compound; system; theory; remark; ΔE_stack vs. AbC AbC [meV per unit cell]
two-layer PtSSe on PtS2 heterostructure in the AbC CaB stacking, with Se-Pt-S sequence from the bottom in the top layer; site letters run upward, cations lowercase and anions uppercase, layers constrained to equal in-plane lattice constants; HSE06-D3(BJ) on r2SCAN+rVV10 geometries; "not checked against measurements; sensitive to the layer spacing, which this method didn't relax"; 177.63